Simulation summary

r2SCAN-L gives the Sc-Pd-Al compound Sc$_2$Pd$_3$Al [No. 164] (remark: doubtful: it includes the strain energy of another functional's geometry) an E$_f$ of -0.87 eV atom⁻¹.
DFT-PBEsol gives the Ta-Ag compound TaAg$_8$ [No. 139] an E$_f$ of 0.23 eV atom⁻¹.
DFT-HSE06 gives titanium cobalt silicide (TiCo$_6$Si$_6$) [No. 191] (remark: doubtful: it includes the strain energy of another functional's geometry) an E$_f$ of -0.35 eV atom⁻¹.
DFT-PBEsol gives the V-Pt compound V$_7$Pt [No. 139] an E$_f$ of -0.25 eV atom⁻¹.
PET-MAD-S 1.6 (machine-learned potential) gives Cu$_4$GeSe$_6$SiTe$_2$Zn$_2$ [No. 6] an E$_f$ of -0.40 eV atom⁻¹.
DFT-HSE06 gives rubidium copper gold iodide (Rb$_2$CuAuI$_6$) [No. 139] an E$_f$ of -0.84 eV atom⁻¹.
DFT-r2SCAN predicts that Ba2H2Br3Cl [Pm] has an E$_f$ of -2.04 eV atom⁻¹.
DFT-PBEsol gives tin sulfide (Sn$_6$S$_5$) [No. 12] an E$_f$ of -0.36 eV atom⁻¹.
r2SCAN+D3(BJ) predicts that a 2D slab of Bi$_2$SbScTe$_6$ [No. 6] (1 layer) has an E$_f$ of -0.46 eV atom⁻¹.
r2SCAN+rVV10 predicts that the Fe-Co-Pt compound Fe$_2$CoPt$_3$ [No. 10] (remark: doubtful: it includes the strain energy of another functional's geometry) has an E$_f$ of -0.28 eV atom⁻¹.
DFT-PBEsol gives the Sr-Mg-Rh compound SrMgRh$_4$ [No. 216] an E$_f$ of -0.16 eV atom⁻¹.
r2SCAN+rVV10 gives Fe2Al3Si [Fd-3m] an E$_f$ of -0.25 eV atom⁻¹.
r2SCAN+rVV10 gives the Fe-Co-Ni compound FeCo$_4$Ni$_4$ [No. 139] (remark: doubtful: it includes the strain energy of another functional's geometry) an E$_f$ of -0.03 eV atom⁻¹.
DFT-r2SCAN predicts that the Ru-Ni-Cu-Al compound RuNiCuAl$_2$ [No. 107] has an E$_f$ of -0.52 eV atom⁻¹.
PET-OMAD-S (machine-learned potential) gives the Pt-Ag compound PtAg$_8$ [No. 139] an E$_f$ of 0.00 eV atom⁻¹.
optPBE-vdW gives Ag$_2$AlGaSe$_8$Zn$_4$ [No. 38] an E$_f$ of -0.62 eV atom⁻¹.
DFT-PBEsol gives ordered Ba$_{0.5}$Sr$_{0.5}$O [No. 187] an E$_f$ of -2.68 eV atom⁻¹.
SevenNet-0+D3(BJ) (machine-learned potential) gives BiCuSeTe [No. 166] an E$_f$ of -0.20 eV atom⁻¹.
r2SCAN+SOC predicts that the Au-Ag-Sn compound Au$_4$Ag$_2$Sn$_3$ [No. 12] (remark: doubtful: it includes the strain energy of another functional's geometry) has an E$_f$ of -0.02 eV atom⁻¹.
DFT-HSE06 gives the Hf-Ir-Zn compound HfIr$_2$Zn [No. 225] (remark: doubtful: it includes the strain energy of another functional's geometry) an E$_f$ of -0.89 eV atom⁻¹.
PET-OMat-S (machine-learned potential) predicts that Mn4Pt4Ni5 [I4/m] (remark: not the ground state) has an E$_f$ of -0.21 eV atom⁻¹.
DFT-HSE06 predicts that the La-Ru-Al compound La$_2$Ru$_2$Al [No. 71] (remark: doubtful: it includes the strain energy of another functional's geometry) has an E$_f$ of -0.45 eV atom⁻¹.
r2SCAN+D3(BJ) gives a sheet of BiSbSe2Te [R3m] (1 layer) an E$_f$ of -0.21 eV atom⁻¹.
MS-B86bl predicts that Al$_2$AsIn$_8$PSb$_8$ [No. 21] has an E$_f$ of -0.12 eV atom⁻¹.